Calculations on the (011) BaHoAgTe3 surface (Cmcm, orthorhombic) with DFT-r2SCAN (remark: 4f levels left out) yield an IP of 4.93 eV.
With DFT-r2SCAN, we obtain for the (010) surface of Zn2WO4 (C2/c) an IP of 6.07 eV.
With r²SCAN+rVV10, we obtain for the (112) surface of La2HgSb4 (P-4m2) an IP of 4.37 eV.
Calculations on the (102) MgBeTe2 surface (I-42d, tetragonal) with r²SCAN+rVV10 yield an IP of 5.76 eV.